Simulation summary

crystal, case, functional, remark, C_Q(¹⁷O) [MHz]
a-InGaZnO4, "O atom (bonded to 1 In and 3 Zn at 1.94 to 2.33 Å), quenched structure 1, no defects", HSE06 on r²SCAN geometries, such values missed their lab check; a learned potential made the glass, 3.90